First-principles data

r2SCAN predicts that ZrTi$_5$Sn$_2$ (space group I4/mmm, No. 139) has a calculated density of 6.319 g/cm^3, a nearest-neighbor distance averaged over all atoms of 2.956 angstrom, an a-axis lattice constant of 6.047 angstrom, a unit-cell edge length c of 8.164 angstrom, a Ti–neighbour distance averaged over the 12 closest atoms of 2.978 angstrom and a Zr–neighbour distance averaged over the 12 closest atoms of 2.978 angstrom.